Simulation summary

HSE predicts that a tetragonal LaNi2SnP(100) slab (P4/nmm, tetragonal) (4.3 Å thin film) has a calculated electronic band gap of 0.00 eV.
GGA-PBEsol gives an orthorhombic W2Cr(001) slab (Cmcm, orthorhombic) (10.9 Å thin film) an E_surf of 3.47 J/m^2.
SevenNet-l3i5+D3(BJ) (machine-learned potential) predicts that In6Ga4As3P5Sb2 (Cm) has a Hill shear modulus of 23.81 GPa, an E_Hill of 62.76 GPa, a largest normal-mode wavenumber at the simulation cell's Brillouin-zone center of 338.5 cm^-1, an enthalpy of mixing ΔH_mix from the R3m end members In3Ga2P4Sb and In3Ga2As4Sb of -0.812 meV atom⁻¹, a Poisson's ratio (Hill) of 0.318 and an empirical-model Hv of 3.596 GPa.
GGA-PBEsol predicts that tetragonal Ba2MgCd (P4/mmm, tetragonal) has a longitudinal sound speed in the polycrystalline material of 2.808 km/s, an isotropic aggregate V_S of 1.607 km/s and a Θ_D (elastic) of 159.2 K.
HSE predicts that a neutral As self-interstitial (As_i) in orthorhombic CsMg2Zn2As3 (Pmmm, orthorhombic) (32-atom supercell, elemental reference states) (remark: doubtful: it includes the strain energy of another functional's geometry) has a formation energy E_f of 2.06 eV.
r²SCAN predicts that P on the Se site (PSe) (5-fold site) in monoclinic LaCuSe2 (P21/c, monoclinic) (12.5% P doping) has a length of lattice vector a of 6.876 Å, a b of 7.614 Å, a length of lattice vector c of 7.127 Å, an average distance from the dopant site to its nearest neighbor of 2.251 Å and a ΔV_atom/V_atom of -0.968 %.
MS0 gives a tetragonal HfNbAu(100) slab (P4/nmm, tetragonal) (8.5 Å thin film) (remark: doubtful: it includes the strain energy of another functional's geometry) an E_surf of 2.18 J/m^2.
HSE gives Sb on the Ge site (SbGe) (next to 4 Si) in tetragonal SiGe (P-4m2, tetragonal) (substituted fraction x = 1/32) a calculated widest band gap in the vicinity of the Fermi level of 0.867 eV and a calculated HOMO-LUMO gap of 0.000 eV. Measurements on Si0.5Ge0.5 (alloy, amorphous) find an optical gap of 1.45 eV (film, hydrogenated a-Si,Ge:H, about 50 at.% Ge, glow discharge, Tauc plot).
r²SCAN predicts that a hexagonal Ca2Mg3Ag(10-10) slab (P63/mmc, hexagonal) (10.5 Å thin film) has an E_vac − E_F of 3.08 eV.
HSE03 predicts that DyNi4Cd (F-43m) (remark: not the ground state) has a near-Fermi-level density of states (DOS, window half-width ≈ 0.4 eV) of 0.915 states/eV per atom, a spin polarisation of the electronic states near the Fermi level of -71.93 % and a largest single-site spin moment (m_max) of 4.587 μB.
HSE gives Se on the N site (SeN) (site 2 of 3) in alpha-P3N5 (C2/c, monoclinic) (substituted fraction x = 1/20) a calculated widest band gap in the vicinity of the Fermi level of 1.895 eV, a calculated HOMO-LUMO gap of 1.008 eV, a net magnetic moment of the simulation cell (spin only) of 1 μB and a largest single-site spin moment (m_max) of 0.101 μB. Experiment gives P3N5 (amorphous) an optical gap of 5.1 eV (film, approximate value).
r2SCAN+D3(BJ) predicts that trigonal HfTiSe2Te2 (P-3m1, trigonal) has a near-Fermi-level density of states (DOS, window half-width ≈ 0.4 eV) of 0.441 states/eV per atom.
r2SCAN+SOC gives Sr2LaF8 (Immm) a near-Fermi-level density of states (DOS, window half-width ≈ 0.4 eV) of 0.461 states/eV per atom.
WC predicts that a hexagonal Ta2RuN3(10-10) slab (P-62m, hexagonal) (13.3 Å thin film) (remark: doubtful: it includes the strain energy of another functional's geometry) has an E_surf of 3.36 J/m^2.
HSE gives a hexagonal Sc3RhAl3Sn2(10-10) slab (P-62m, hexagonal) (18.0 Å thin film) a calculated electronic band gap of 0.00 eV.
PBEsol+DMFT predicts that tetragonal V2Co2PtNi3 (I4mm, tetragonal) has a largest paramagnetic-state d-shell local moment at long times of 1.162 μB, a max. instantaneous d moment of 1.892 μB and a mass enhancement factor of 2.681.
r²SCAN gives HfSc8Ge3N3 (P1) (close pair) a minimum distance between the two hafnium atoms of 3.118 Å.
r²SCAN gives Mg on the Al site (MgAl) in Ti5Al2C3 MAX phase (substituted fraction x = 1/8) a length of lattice vector a of 3.068 Å, a length of lattice vector c of 48.91 Å, a mean dopant–neighbour distance over the 12 closest atoms of 3.015 Å and a ΔV_atom/V_atom of 1.028 %.
HISS+SOC gives a free-standing 2D crystal of rhombohedral BiSbSeTe2 (R-3m, rhombohedral) (layer count 1) an electron effective mass of 0.12 m0.
r²SCAN gives Mg on the Li site (MgLi) in cubic Li3TaO4 (I-43m, cubic) (substituted fraction x = 1/12) a net magnetic moment of the simulation cell (spin only) of 1 μB and a largest single-site spin moment (m_max) of 0.316 μB.
GGA-PBEsol predicts that a L10 CoNi(110) slab (P4/mmm, tetragonal) (5.1 Å thin film) has a total magnetic moment per atom of 1.26 Bohr magnetons per atom.
MS1 predicts that orthorhombic Zn4N2HF (F222, orthorhombic) has a V/N of 11.0 Å³/atom.
PBEsol+DMFT predicts that Cu on the Co site (CuCo) (next to 6 Co, 3 Rh and 3 Ru) in trigonal Ru5Rh3Co4 (P3m1, trigonal) (25% Cu doping) has a largest paramagnetic-state d-shell local moment at long times of 0.920 μB and a max. instantaneous d moment of 1.686 μB.
r²SCAN gives an orthorhombic Hf3SiN(110) slab (Cmcm, orthorhombic) (12.9 Å thin film) an E_surf of 2.42 J/m^2.
r²SCAN gives Co on the Pd site (CoPd) (next to 2 Au and 10 Pd) in cubic Pd7Au (Fm-3m, cubic) (14.3% Co doping) (remark: doubtful) a length of lattice vector a of 7.822 Å and a ΔV_atom/V_atom of -1.963 %.
HISS+SOC predicts that an orthorhombic BaS3(100) slab (Aea2, orthorhombic) (10.3 Å thin film) (remark: doubtful: it includes the strain energy of another functional's geometry) has an E_surf of 0.27 J/m^2.
r²SCAN predicts that W on the vanadium site (W_V) in L10 VRh (substituted fraction x = 1/16) has a ΔE_sub of 0.55 eV.
r2SCAN+D3(BJ) predicts that a tetragonal SrAgZnSi2(100) slab (I-4m2, tetragonal) (8.5 Å thin film) has an E_surf of 1.26 J/m^2.
mBEEF predicts that monoclinic HfZrTiNi4As4 (Pm, monoclinic) (remark: doubtful: the average over energy may be far from the value at the Fermi level itself, and can even change the other way) has a near-Fermi-level density of states (DOS, window half-width ≈ 0.4 eV) of 0.368 states/eV per atom.
r²SCAN gives the neutral Mg vacancy (VMg) in orthorhombic MgScTiS4 (Imma, orthorhombic) (28-atom host supercell) a mean radial shift ⟨Δr⟩ of the defect's first neighbours (negative if inward) of -0.006 Å and a largest displacement magnitude among host-lattice atoms of 0.228 Å.
HSE gives a neutral Ir self-interstitial (Ir_i) in trigonal BaScIrO6 (P312, trigonal) (27-atom host supercell) a near-Fermi-level density of states (DOS, window half-width ≈ 0.4 eV) of 0.003 states/eV per atom, a net magnetic moment of the simulation cell (spin only) of 9 μB and a largest single-site spin moment (m_max) of 1.456 μB.
N12 gives Fe on the Rh site (FeRh) in orthorhombic ZrRhPdNi (Pmmm, orthorhombic) (substituted fraction x = 1/8) a near-Fermi-level density of states (DOS, window half-width ≈ 0.4 eV) of 0.779 states/eV per atom, a spin polarisation of the electronic states near the Fermi level of -16.63 % and a largest single-site spin moment (m_max) of 2.347 μB.